First-principles data

r2SCAN+rVV10 predicts that the (101) facet of orthorhombic LaGaN (Cmcm) has a work function Φ of 2.93 eV. DFT (r2SCAN) predicts that the (105) surface of PrSi2 (I41/amd) has a work function Φ of 3.72 eV. DFT (r2SCAN) gives the (101) facet of tetragonal Mn$_{2}$Os$_{3}$Si (I4/mmm) a work function Φ of 4.50 eV. DFT (r2SCAN) predicts that the (11-1) facet of monoclinic NiPtGeSi (P2$_{1}$/m) (no spin) has a work function Φ of 4.78 eV. DFT (r2SCAN) gives Pd₂AlBi(001) surface (P4/nmm, #129) a work function Φ of 4.13 eV. DFT (r2SCAN) predicts that the (21-34) facet of rhombohedral Ti$_{6}$Ru$_{7}$Al (R-3) has a work function Φ of 3.86 eV. DFT (r2SCAN) predicts that the (201) facet of cubic Nb$_{6}$CuTe (Pm-3) has a work function Φ of 3.90 eV. DFT (r2SCAN) predicts that the (111) facet of monoclinic Pd$_{5}$Tl$_{3}$ (C2/c) has a work function Φ of 4.17 eV. DFT (LDA) predicts that the (10-12) facet of hexagonal CdScHf$_{2}$N$_{2}$ (P6$_{3}$/mmc) has a work function Φ of 3.74 eV. DFT (r2SCAN) predicts that the (110) facet of tetragonal ScFe$_{4}$Co$_{3}$ (P4/mmm) has a work function Φ of 4.32 eV. DFT (r2SCAN) gives the (110) surface of WMoC (P21/c) a work function Φ of 4.00 eV. DFT (r2SCAN) gives the (13-4) facet of monoclinic Na$_{3}$Ti$_{14}$N$_{18}$ (C2/m) a work function Φ of 2.95 eV. DFT (r2SCAN) predicts that the (11-20) surface of Rh2HfSn (P63/mmc) has a work function Φ of 4.52 eV. r2SCAN+rVV10 gives the (131) facet of orthorhombic Ra$_{6}$AgS$_{5}$ (Cmcm) a work function Φ of 1.79 eV. DFT (r2SCAN) predicts that the (30-32) facet of hexagonal MnPdGe (P-62m) has a work function Φ of 4.39 eV. DFT-PBEsol gives the (10-10) facet of hexagonal W$_{2}$Co$_{3}$Si (P6$_{3}$/mmc) (no spin) a work function Φ of 4.94 eV. r2SCAN+rVV10 gives the (10-10) surface of Cs2PtZn (P-3m1) a work function Φ of 1.78 eV. DFT (r2SCAN) predicts that the (010) facet of orthorhombic AgRh$_{2}$F$_{7}$ (Imma) has a work function Φ of 7.09 eV. DFT (r2SCAN) predicts that the (10-1) facet of monoclinic Nb$_{3}$WIr$_{2}$Pt$_{6}$ (C2) has a work function Φ of 4.97 eV. DFT (r2SCAN) gives the (10-12) facet of hexagonal lanthanum trialuminide (LaAl$_{3}$) (P6$_{3}$/mmc) a work function Φ of 3.14 eV. DFT (r2SCAN) gives the (100) surface of TiNbAl2 (I4/mmm) a work function Φ of 4.09 eV. DFT (r2SCAN) gives the (001) surface of YZrNi2 (P21/m) (no spin) a work function Φ of 2.35 eV. DFT (r2SCAN) gives the (130) surface of SrY4O6 (Cmcm) a work function Φ of 2.99 eV. DFT (r2SCAN) predicts that the (114) facet of tetragonal ZrGa$_{2}$ (I4$_{1}$/amd) has a work function Φ of 4.21 eV. DFT (r2SCAN) gives the (2-1-11) facet of trigonal Ni$_{2}$Pt$_{7}$ (P-31m) a work function Φ of 5.45 eV. DFT (r2SCAN) gives the (110) facet of cubic NiSn$_{2}$ (Fm-3m) (no spin) a work function Φ of 4.48 eV. DFT (r2SCAN) gives the (107) facet of tetragonal V$_{3}$Tc$_{2}$ (I4/mmm) a work function Φ of 4.43 eV. DFT (r2SCAN) gives the (001) surface of Ba3Ru2O9 (Cmcm) a work function Φ of 4.44 eV. DFT (r2SCAN) gives the (0001) facet of rhombohedral Zr$_{3}$Au$_{2}$C$_{2}$ (R-3m) a work function Φ of 3.49 eV. DFT (r2SCAN) gives the (01-15) facet of rhombohedral Hf$_{2}$Zr$_{5}$B$_{4}$N$_{4}$ (R-3m) a work function Φ of 3.24 eV. DFT (r2SCAN) gives the (10-10) facet of hexagonal Y$_{6}$MoSb$_{2}$ (P-62m) a work function Φ of 3.11 eV. DFT (r2SCAN) predicts that the (101) facet of orthorhombic YPtAl (Pnma) has a work function Φ of 3.09 eV.